## Fe2 Mn2 Nb2 O9 (P-3c1)
PBE+U results
net magnetic moment: 1.20 μB/atom

## Heusler FeCo2In (Fm-3m)
DFT (r2SCAN) results
net magnetic moment: 1.37 μB/atom

## Ga1 Mn2 Pt1 (Pmmm), uniaxial strain ∥ [010]: +2%, transverse dimensions constant
DFT (PBEsol) results
net magnetic moment: 0.00 μB/atom

## Co1 Cs2 F6 Mg1 (P4/mmm)
DFT (r2SCAN) results
net magnetic moment: 0.00 μB/atom

## Mn3O4 (Fd-3m), at 8 GPa
DFT (PBE) results
net magnetic moment: 0.08 μB/atom
experimental value: Mn3O4 (I41/amd) at ambient pressure: saturation moment per atom = 0.267 μB (in a field of 10 kOe)

## Re1 S3 Se1 Sn1 (P3m1)
hybrid DFT (HSE06) results
net magnetic moment: 0.50 μB/atom

## Mn1 Ni1 P1 (P-62m)
TPSS results
net magnetic moment: 0.77 μB/atom

## Co1 Hf4 Sb2 (I4/mcm)
DFT (PBE) results
net magnetic moment: 0.00 μB/atom

## S8 Ta1 V1 (P422), fixed TaNbS8 cell
MS2 results
remark: doubtful
net magnetic moment: 0.14 μB/atom

## Fe1 Mn1 Ni2 (Pmmm), -1% isotropic strain within the (100) plane
DFT (PBE) results
net magnetic moment: 1.86 μB/atom

## In1 N1 Pr3 (Pm-3m)
DFT (PBEsol) results
net magnetic moment: 1.37 μB/atom

## half-Heusler VNiSb
DFT (PBE) results
net magnetic moment: 0.66 μB/atom

## BiFeO3 (R3c), -0.5% biaxial strain in the (0001) plane
DFT (r2SCAN) results
remark: not the ground state
net magnetic moment: 0.93 μB/atom
experimental value: BiFeO3 (perovskite): saturation moment per atom = 0.01 μB (in a saturating field, 5 K, weak ferromagnetism of canted antiferromagnet, epitaxial film, SQUID magnetometry)

## Sn3V3P8 (P-6), at 1 GPa
DFT (PBE) results
net magnetic moment: 0.13 μB/atom

## Co1 O2 Zn1 (P3m1), -1.2% isotropic strain within the (0001) plane
DFT (PBEsol) results
net magnetic moment: 0.73 μB/atom

## NiAs-type CrTe (P63/mmc), +1% isotropic strain within the (0001) plane
DFT (r2SCAN) results
remark: not the ground state
net magnetic moment: 0.00 μB/atom
experimental value: unstrained CrTe (P63/mmc): saturation moment per atom = 1.2 μB